Computed values

Task: estimate the PBE result for hcp Co (space group P63/mmc) (-3% biaxial strain in the (0001) plane).
Answer: out-of-plane strain ε$_{⊥}$ for the (0001) orientation 1.807 %

Q: What does PBEsol give for CdSnSbBi (space group R3m) (+0.75% biaxial strain in the (0001) plane)?
A: The out-of-plane strain ε$_{⊥}$ for the (0001) orientation is -0.668 %.

Q: What does PBE+D3(BJ) give for WMoS$_{3}$Se (space group P3m1, #156) (ε$_{biax}$ = -1.5% in the (0001) plane)?
A: The out-of-plane strain ε$_{⊥}$ for the (0001) orientation is 0.527 %.

Task: estimate the PBEsol result for ordered In$_{0.5}$Al$_{0.5}$N (space group P3m1, #156) (ε$_{biax}$ = +0.8% in the (0001) plane).
Answer: out-of-plane strain ε$_{⊥}$ for the (0001) orientation -0.469 %

Q: What does PBE give for ordered Sn$_{0.3}$Ge$_{0.7}$ (space group R3m, #160) (ε$_{biax}$ = +0.75% in the (0001) plane)?
A: The out-of-plane strain ε$_{⊥}$ for the (0001) orientation is -0.354 %.

Q: What does LDA give for Pb$_{3}$SiS$_{8}$ (space group R-3m, #166) (ε$_{biax}$ = +0.8% in the (0001) plane)?
A: The out-of-plane strain ε$_{⊥}$ for the (0001) orientation is -0.447 %.

Q: What does PBEsol give for LaGa$_{2}$ (space group P6/mmm, #191) (ε$_{biax}$ = -0.5% in the (0001) plane)?
A: The out-of-plane strain ε$_{⊥}$ for the (0001) orientation is 0.394 %.

Q: What does PBE+D3(BJ) give for GaBNP (space group P-6m2, #187) (ε$_{biax}$ = +1.2% in the (0001) plane)?
A: The out-of-plane strain ε$_{⊥}$ for the (0001) orientation is -0.029 %.

Q: What does PBE give for β-Si$_{3}$N$_{4}$ (space group P6$_{3}$/m, #176) (ε$_{biax}$ = +0.75% in the (0001) plane)?
A: The out-of-plane strain ε$_{⊥}$ for the (0001) orientation is -0.289 %.

Q: What does PBEsol give for WN (space group P6$_{3}$mc, #186) (ε$_{biax}$ = +3% in the (0001) plane)?
A: The out-of-plane strain ε$_{⊥}$ for the (0001) orientation is -2.172 %.

Q: What does LDA give for ScInAl$_{2}$As$_{4}$ (space group P3m1, #156) (ε$_{biax}$ = -0.75% in the (0001) plane)?
A: The out-of-plane strain ε$_{⊥}$ for the (0001) orientation is 0.572 %.

Task: estimate the PBE+D3(BJ) result for MoVS$_{2}$Se$_{2}$ (space group P-6m2, #187) (ε$_{biax}$ = +2.4% in the (0001) plane).
Answer: out-of-plane strain ε$_{⊥}$ for the (0001) orientation -0.892 %

Q: What does PBEsol give for ordered Si$_{0.5}$Sn$_{0.5}$ (space group R3m, #160) (ε$_{biax}$ = -1% in the (0001) plane)?
A: The out-of-plane strain ε$_{⊥}$ for the (0001) orientation is 0.539 %.

Q: What does PBEsol give for MnFeCo$_{4}$Ni$_{2}$ (space group P3m1, #156) (ε$_{biax}$ = +2% in the (0001) plane)?
A: The out-of-plane strain ε$_{⊥}$ for the (0001) orientation is -1.097 %.

Q: What does PBEsol give for CV$_{2}$ (space group P-3m1, #164) (ε$_{biax}$ = +0.75% in the (0001) plane)?
A: The out-of-plane strain ε$_{⊥}$ for the (0001) orientation is -0.339 %.

Task: estimate the LDA result for GeSc$_{2}$TiO$_{6}$ (space group R3, #146) (ε$_{biax}$ = +2% in the (0001) plane).
Answer: out-of-plane strain ε$_{⊥}$ for the (0001) orientation -2.549 %